Computed values

DFT-r2SCAN predicts that InSi6 (space group P-3m1) has a formation energy of 0.01 eV/atom.
DFT-r2SCAN predicts that Ni2Pd2Pt (space group I4/mmm) has a crystallographic density Dx of 12.99 g cm⁻³, an energy relative to competing phases of 7 meV per atom, a cohesive energy Ec of 4.70 eV/atom and a D(EF) of 0.94 per eV per atom.
DFT-PBEsol predicts that hexagonal Pd2Ge has a mean atomic volume of 14.7 Å3/atom.
r²SCAN+U predicts that SrNiHf2O6 (space group C2/m) has a formation energy of -3.22 eV/atom.
r²SCAN fit to orders predicts that Cd6BeCoCr16S32 (space group P3m1) (transition: Curie) has a mean-field TC from exchange constants fitted to the energies of magnetic configurations of 531 K, a Weiss temperature θ from a fit to spin-configuration energies of 125 K, a width of the magnon spectrum from mapping the energies of magnetic orders onto a spin model of 151 meV and a spin-wave stiffness constant from a fit to the energies of magnetic configurations of 127 meV Å².
DFT-r2SCAN gives Li2Ti3Bi2Te2 (space group P-3m1) an incompressibility of 51 GPa.
r²SCAN+rVV10 predicts that Rb10MoAs14O2S2I2 (space group P1) has a calculated band-gap energy of 0.29 eV.
DFT-r2SCAN predicts that NaBC2O6 (space group C2) has a calculated minimum direct band gap of 6.81 eV.
the learned potential PET-MAD, at its own relaxed structure and not DFT's gives AuSi (space group P2_1/m) a V0 (MLIP-relaxed structure) of 21.28 Å3/atom, a MLIP formation energy (MLIP-relaxed structures) of 0.196 eV/atom and a MLIP energy above competing phases (MLIP-relaxed structures) of 198 meV per atom.
DFT-r2SCAN gives the (01-12) face of perovskite LaNiO3 (space group R-3c) a surface energy per unit area of 1.68 J/m^2.
DFT-r2SCAN predicts that Fe6BeSi (space group P-6m2) has a maximum atomic magnetic moment μ_max of 2.54 Bohr magnetons, a magnetization of 1.88 T, an abs(P(EF)) of 38 % and a FM stabilisation energy against the most favourable competing order of 74 meV per magnetic atom.
r²SCAN+rVV10 gives AuSb2O6 (space group P-1) a maximum atomic magnetic moment μ_max of 0.32 Bohr magnetons, a magnetization of 0.00 T, an abs(P(EF)) of 0.00 % and a FM stabilisation energy against the most favourable competing order of -14.9 meV per magnetic atom.
r²SCAN+rVV10 predicts that WSe2 (space group P31m) has a total magnetic moment per atom of 0.00 Bohr magnetons per atom.
DFT-r2SCAN gives Sr2Nb2O5 (space group Cmcm) a formation energy of -2.86 eV/atom.
DFT-r2SCAN gives Ba3Sc2N4 (space group C2/c) a total magnetic moment per atom of 0.00 Bohr magnetons per atom.
r²SCAN+rVV10 predicts that LaRuF7 (space group P2_1) has a crystallographic density Dx of 4.42 g cm⁻³, an energy relative to competing phases of 13 meV per atom and a cohesive energy Ec of 5.00 eV/atom.
DFT-r2SCAN predicts that the (13-1) face of Ba3Sn4Ge2 (space group C2/m) has a vacuum work function of 3.56 eV.
r²SCAN+U predicts that Li2FeF4 (space group I4/mmm) (remark: the magnetic order is undecided) has a maximum atomic magnetic moment μ_max of 3.40 Bohr magnetons and a magnetization of 0.00 T.
r²SCAN+rVV10 predicts that YMgCuAs2 (space group P3m1) has a modulus of elasticity in shear of 46 GPa and a modulus of elasticity of 115 GPa.
DFT-r2SCAN gives Mn2Co12P7 (space group P-6) a total magnetic moment per atom of 0.60 Bohr magnetons per atom.
HSEsol predicts that TlAgHg2Si2O2F12 (space group P1) has a mean atomic volume of 12.0 Å3/atom.
r²SCAN+U predicts that Mg3Mn2O5 (space group I4/mmm) has a crystallographic density Dx of 4.35 g cm⁻³ and an energy relative to competing phases of 23 meV per atom.
DFT-r2SCAN predicts that ReMnGe2 (space group P2_1/c) has a mean atomic volume of 15.4 Å3/atom.
DFT-r2SCAN predicts that the (001) face of Zr2TaTc2C3 (space group I4/mmm) has a surface energy per unit area of 1.99 J/m^2.